Simulation summary

According to DFT-PBEsol, VP4 (vanadium tetraphosphide) [#12] has a calculated VBM–CBM gap of 0.00 eV.
At the DFT-HSE06 level, a neutral missing antimony atom (site 2 of 4) in Ga8AsSb7 [#38] (32 atoms per supercell, pure elements as reference) shows an energy of formation of 3.23 eV.